Calculated properties

At the r2SCAN+rVV10 level, the noncentrosymmetric orthorhombic Pca2₁ polymorph of Hf<sub>0.5</sub>Zr<sub>0.5</sub>O<sub>2</sub> ((111) thin film, in-plane biaxial strain -1%, one Hf<sub>16</sub>Zr<sub>16</sub>O<sub>64</sub> quasirandom supercell, homogeneous ferroelectric switching along the polar/spacer layer-exchange path) shows a mean anion displacement relative to the cations of 0.587 Å and a path-averaged dynamical charge of the anion of -1.96 e. According to r2SCAN+rVV10, Ce-alloyed polar Pca2₁ ZrO<sub>2</sub> with Ce on 6.25% of cation sites ((111) film, -3% biaxial strain, Zr<sub>30</sub>Ce<sub>2</sub>O<sub>64</sub> SQS cell, homogeneous polarization switching via the tetragonal phase) has a mean anion displacement relative to the cations of 0.598 Å and a path-averaged dynamical charge of the anion of -1.97 e. According to r2SCAN+rVV10, polar orthorhombic (Pca21) ZrO2 with Sc on 6.25% of the cation sites and compensating vacancies on 1.56% of the O sites ((001) film at +1% biaxial strain, one quasi-random Zr30Sc2O63 cell, uniform polarization reversal through the tetragonal structure) has a mean anion displacement relative to the cations of 0.523 Å and a path-averaged dynamical charge of the anion of -1.93 e. At the r2SCAN+rVV10 level, Hf<sub>0.5</sub>Zr<sub>0.5</sub>O<sub>2</sub> doped with 12.5% W (cation-site basis) in the polar orthorhombic Pca2_1 phase, with 6.25% cation vacancies (cation-site basis) as charge compensation (no applied stress, Zr<sub>14</sub>Hf<sub>12</sub>W<sub>4</sub>O<sub>64</sub> quasirandom supercell (one configuration), homogeneous reversal via polar-spacer layer interchange) (remark: the polar phase is strongly distorted) shows a mean anion displacement relative to the cations of 0.461 Å and a path-averaged dynamical charge of the anion of -1.95 e. At the r2SCAN+rVV10 level, polar orthorhombic (Pca21) Hf0.5Zr0.5O2 with Ca on 3.12% of the cation sites and compensating vacancies on 1.56% of the O sites ((111) film at -1% biaxial strain, one quasi-random Zr16Hf15CaO63 cell, uniform polarization reversal with oxygen crossing the cation planes, through Pbcm) shows a mean anion displacement relative to the cations of 0.683 Å and a path-averaged dynamical charge of the anion of -2.01 e. At the r2SCAN+rVV10 level, the polar Pca2₁ phase of HfO<sub>2</sub> with 6.25 cat.% In and 6.25 cat.% Ta (no applied stress, one quasirandom Hf<sub>28</sub>In<sub>2</sub>Ta<sub>2</sub>O<sub>64</sub> supercell, single-domain homogeneous reversal, Pbcm-mediated, O crossing from one side of the cation planes to the other) shows a mean anion displacement relative to the cations of 0.692 Å and a path-averaged dynamical charge of the anion of -2.04 e. At the r2SCAN+rVV10 level, Hf<sub>0.5</sub>Zr<sub>0.5</sub>O<sub>2</sub>:Mg (Pca2₁, 3.12% cation-site substitution, 1.56% of O sites vacant for charge balance) ((111) thin film, in-plane biaxial strain +3%, one Zr<sub>16</sub>Hf<sub>15</sub>MgO<sub>63</sub> quasirandom supercell, homogeneous ferroelectric switching along the polar/spacer layer-exchange path) shows a mean anion displacement relative to the cations of 0.457 Å and a path-averaged dynamical charge of the anion of -1.95 e. At the r2SCAN+rVV10 level, the polar Pca2₁ phase of ZrO<sub>2</sub> with 12.5 cat.% Y and 12.5 cat.% Ta (no applied stress, one quasirandom Zr<sub>24</sub>Y<sub>4</sub>Ta<sub>4</sub>O<sub>64</sub> supercell, single-domain homogeneous reversal, Pbcm-mediated, O crossing from one side of the cation planes to the other) shows a mean anion displacement relative to the cations of 0.710 Å and a path-averaged dynamical charge of the anion of -2.02 e. At the r2SCAN+rVV10 level, wurtzite GaN co-doped with Zn (25% of cation sites) and Ti (25% of cation sites) (zero stress, single Ga<sub>24</sub>Zn<sub>12</sub>Ti<sub>12</sub>N<sub>48</sub> SQS, homogeneous polarization switching via the nonpolar h-BN-like phase) shows a mean anion displacement relative to the cations of 1.247 Å and a path-averaged dynamical charge of the anion of -2.97 e. According to r2SCAN+rVV10, the polar Pca2₁ phase of ZrO<sub>2</sub> with 3.12 cat.% Ca and 6.25 cat.% Ta (no applied stress, Zr<sub>29</sub>Ta<sub>2</sub>CaO<sub>64</sub> quasirandom supercell (one configuration), homogeneous reversal via polar-spacer layer interchange) has a mean anion displacement relative to the cations of 0.575 Å and a path-averaged dynamical charge of the anion of -1.97 e. At the r2SCAN+rVV10 level, ZrO<sub>2</sub>:Sr (Pca2₁, 6.25% cation-site substitution, 3.12% of O sites vacant for charge balance) (no applied stress, one quasirandom Zr<sub>30</sub>Sr<sub>2</sub>O<sub>62</sub> supercell, single-domain homogeneous reversal, Pbcm-mediated, O crossing from one side of the cation planes to the other) shows a mean anion displacement relative to the cations of 0.691 Å and a path-averaged dynamical charge of the anion of -2.00 e. At the r2SCAN+rVV10 level, Ti-alloyed polar Pca2₁ Hf<sub>0.5</sub>Zr<sub>0.5</sub>O<sub>2</sub> with Ti on 6.25% of cation sites ((001) thin film, in-plane biaxial strain 0%, one Hf<sub>15</sub>Zr<sub>15</sub>Ti<sub>2</sub>O<sub>64</sub> quasirandom supercell, homogeneous ferroelectric switching along the polar/spacer layer-exchange path) shows a mean anion displacement relative to the cations of 0.564 Å and a path-averaged dynamical charge of the anion of -1.96 e. According to r2SCAN+rVV10, wurtzite-structure AlN with 50% of its cation sites occupied by Lu (zero stress, single Al<sub>24</sub>Lu<sub>24</sub>N<sub>48</sub> SQS, homogeneous polarization switching via the nonpolar h-BN-like phase) has a mean anion displacement relative to the cations of 0.953 Å and a path-averaged dynamical charge of the anion of -3.08 e. At the r2SCAN+rVV10 level, ZrO<sub>2</sub>:Ni (Pca2₁, 9.38% cation-site substitution, 4.69% of O sites vacant for charge balance) (σ = 0, Zr<sub>29</sub>Ni<sub>3</sub>O<sub>61</sub> SQS (one configuration), homogeneous P reversal through P4_2/nmc) shows a mean anion displacement relative to the cations of 0.425 Å and a path-averaged dynamical charge of the anion of -2.01 e. According to r2SCAN+rVV10, polar orthorhombic (Pca21) Hf0.5Zr0.5O2 with Y on 6.25% of the cation sites and F on 3.12% of the anion sites (stress-free, one quasi-random Hf15Zr15Y2O62F2 cell, uniform polarization reversal with oxygen crossing the cation planes, through Pbcm) has a mean anion displacement relative to the cations of 0.705 Å and a path-averaged dynamical charge of the anion of -1.96 e. According to r2SCAN+rVV10, polar o-Hf<sub>0.5</sub>Zr<sub>0.5</sub>O<sub>2</sub> co-doped with cation-site Sc (6.25%) and anion-site F (3.12%) (no applied stress, Hf<sub>15</sub>Zr<sub>15</sub>Sc<sub>2</sub>O<sub>62</sub>F<sub>2</sub> quasirandom supercell (one configuration), homogeneous reversal via polar-spacer layer interchange) has a mean anion displacement relative to the cations of 0.563 Å and a path-averaged dynamical charge of the anion of -1.92 e. According to r2SCAN+rVV10, polar orthorhombic (Pca21) Hf0.5Zr0.5O2 with Lu on 3.12% of the cation sites and Ta on 3.12% of the cation sites (stress-free, one quasi-random Hf15Zr15LuTaO64 cell, uniform polarization reversal with oxygen crossing the cation planes, through Pbcm) has a mean anion displacement relative to the cations of 0.693 Å and a path-averaged dynamical charge of the anion of -2.03 e. According to r2SCAN+rVV10, Hf<sub>0.5</sub>Zr<sub>0.5</sub>O<sub>2</sub>:Al (Pca2₁, 6.25% cation-site substitution, 1.56% of O sites vacant for charge balance) (no applied stress, one quasirandom Hf<sub>15</sub>Zr<sub>15</sub>Al<sub>2</sub>O<sub>63</sub> supercell, single-domain homogeneous reversal, Pbcm-mediated, O crossing from one side of the cation planes to the other) has a mean anion displacement relative to the cations of 0.760 Å and a path-averaged dynamical charge of the anion of -2.02 e. According to r2SCAN+rVV10, polar orthorhombic (Pca21) HfO2 with Pb on 3.12% of the cation sites and compensating vacancies on 1.56% of the O sites (stress-free, one quasi-random Hf31PbO63 cell, uniform polarization reversal with the polar and spacer layers swapping roles) has a mean anion displacement relative to the cations of 0.551 Å and a path-averaged dynamical charge of the anion of -1.94 e. According to r2SCAN+rVV10, polar orthorhombic (Pca21) ZrO2 with Y on 3.12% of the cation sites and Nb on 3.12% of the cation sites (stress-free, one quasi-random Zr30YNbO64 cell, uniform polarization reversal with the polar and spacer layers swapping roles) has a mean anion displacement relative to the cations of 0.573 Å and a path-averaged dynamical charge of the anion of -1.97 e. According to r2SCAN+rVV10, Ti-alloyed polar Pca2₁ ZrO<sub>2</sub> with Ti on 6.25% of cation sites (Zr<sub>30</sub>Ti<sub>2</sub>O<sub>64</sub> SQS (one configuration), (001) film strained biaxially by +2%, collective polarization reversal, anions crossing the cation planes, Pbcm-mediated) has a mean anion displacement relative to the cations of 0.780 Å and a path-averaged dynamical charge of the anion of -2.07 e. At the r2SCAN+rVV10 level, Pca21-phase ZrO<sub>2</sub> doped with 3.12% La and 3.12% Ga (cation-site basis) and containing 1.56% compensating O vacancies (O-site basis) (no applied stress, one quasirandom Zr<sub>30</sub>LaGaO<sub>63</sub> supercell, single-domain homogeneous reversal, Pbcm-mediated, O crossing from one side of the cation planes to the other) shows a mean anion displacement relative to the cations of 0.703 Å and a path-averaged dynamical charge of the anion of -2.02 e. According to r2SCAN+rVV10, Pca21-phase ZrO<sub>2</sub> doped with 6.25% Y and 3.12% Ce (cation-site basis) and containing 1.56% compensating O vacancies (O-site basis) (σ = 0, Zr<sub>29</sub>Y<sub>2</sub>CeO<sub>63</sub> SQS (one configuration), homogeneous P reversal through P4_2/nmc) has a mean anion displacement relative to the cations of 0.503 Å and a path-averaged dynamical charge of the anion of -1.97 e. At the r2SCAN+rVV10 level, wurtzite AlN co-doped with Zn (25% of cation sites) and Zr (25% of cation sites) (zero stress, single Al<sub>24</sub>Zn<sub>12</sub>Zr<sub>12</sub>N<sub>48</sub> SQS, homogeneous polarization switching via the nonpolar h-BN-like phase) shows a mean anion displacement relative to the cations of 1.085 Å and a path-averaged dynamical charge of the anion of -2.95 e. According to r2SCAN+rVV10, Ce-alloyed polar Pca2₁ HfO<sub>2</sub> with Ce on 12.5% of cation sites (no applied stress, Hf<sub>28</sub>Ce<sub>4</sub>O<sub>64</sub> quasirandom supercell (one configuration), homogeneous reversal via polar-spacer layer interchange) has a mean anion displacement relative to the cations of 0.540 Å and a path-averaged dynamical charge of the anion of -1.93 e. At the r2SCAN+rVV10 level, HfO<sub>2</sub> in the polar orthorhombic Pca2_1 structure with Y replacing 6.25% of the cations and O vacancies on 1.56% (compensating) and 1.56% (uncompensated) of the O sites (no applied stress, Hf<sub>30</sub>Y<sub>2</sub>O<sub>62</sub> quasirandom supercell (one configuration), homogeneous reversal via polar-spacer layer interchange) shows a mean anion displacement relative to the cations of 0.549 Å and a path-averaged dynamical charge of the anion of -2.07 e. At the r2SCAN+rVV10 level, the polar Pca2₁ phase of HfO<sub>2</sub> with 12.5 cat.% Gd and 12.5 cat.% Ta (σ = 0, Hf<sub>24</sub>Gd<sub>4</sub>Ta<sub>4</sub>O<sub>64</sub> SQS (one configuration), homogeneous P reversal through P4_2/nmc) shows a mean anion displacement relative to the cations of 0.571 Å and a path-averaged dynamical charge of the anion of -1.96 e. At the r2SCAN+rVV10 level, wurtzite-structure AlN with 8.33% of its cation sites occupied by In ((0001)-oriented film at -2% epitaxial strain, biaxial, one Al<sub>44</sub>In<sub>4</sub>N<sub>48</sub> special quasirandom structure, uniform switching through the hexagonal layered (h-BN-type) phase) shows a mean anion displacement relative to the cations of 1.267 Å and a path-averaged dynamical charge of the anion of -2.92 e. According to r2SCAN+rVV10, the noncentrosymmetric orthorhombic Pca2₁ polymorph of HfO<sub>2</sub> ((011)-oriented layer strained biaxially by -3%, whole-crystal polarization flip by way of the tetragonal polymorph) has a mean anion displacement relative to the cations of 0.604 Å and a path-averaged dynamical charge of the anion of -1.99 e. According to r2SCAN+rVV10, Ge-alloyed polar Pca2₁ ZrO<sub>2</sub> with Ge on 6.25% of cation sites ((001) thin film, in-plane biaxial strain -3%, one Zr<sub>30</sub>Ge<sub>2</sub>O<sub>64</sub> quasirandom supercell, homogeneous ferroelectric switching along the polar/spacer layer-exchange path) has a mean anion displacement relative to the cations of 0.547 Å and a path-averaged dynamical charge of the anion of -2.04 e. At the r2SCAN+rVV10 level, wurtzite GaN co-doped with Mg (25% of cation sites) and Si (25% of cation sites) (zero stress, single Ga<sub>24</sub>Mg<sub>12</sub>Si<sub>12</sub>N<sub>48</sub> SQS, homogeneous polarization switching via the nonpolar h-BN-like phase) shows a mean anion displacement relative to the cations of 1.230 Å and a path-averaged dynamical charge of the anion of -2.99 e. According to r2SCAN+rVV10, Ge-doped Pca21 ZrO<sub>2</sub>, 12.5% of cation sites, with (100)-layered dopants occupying adjacent cation planes in sequence (polar–spacer layer exchange pathway, uniform ferroelectric switching in a Zr<sub>28</sub>Ge<sub>4</sub>O<sub>64</sub> supercell at zero stress) has a mean anion displacement relative to the cations of 0.408 Å and a path-averaged dynamical charge of the anion of -1.91 e.